DFT results

Formula  System  Theory  Remark  Result
bare RuAl(110)  surface Ru atom (bonded to H, 6 Al and 4 Ru, and to C of the adsorbate; 0.1 Å above the adsorbate-free surface's top heavy atom; one of 2 alike) beside reacted InMe3 (split into CH3In (on Al and Ru) and 2 × CH3 (on Al and Ru)), coverage 1.00 per nm²  r2SCAN+rVV10  other products may be lower  Ru–H bond length 2.05 Å; d$_{min}$(Ru–Al) 2.55 Å; max. Ru-Al bond distance 2.63 Å; shortest Ru-Ru bond distance 2.93 Å; longest Ru–Ru bond length 3.02 Å; Ru–C(ads) bond length 2.31 Å
Ru(0001) with a quarter monolayer of atomic oxygen adsorbed at hcp hollows in a (2×2) arrangement  surface Ru atom (bonded to H and 9 Ru; 1.2 Å below the adsorbate-free surface's top heavy atom; one of 2 alike) beside intact adsorbed SiMe3(NEt2), coverage 0.99 × 10¹⁴ cm⁻²  r2SCAN+rVV10  -  Ru–H bond length 2.03 Å; shortest Ru-Ru bond distance 2.56 Å; longest Ru–Ru bond length 2.71 Å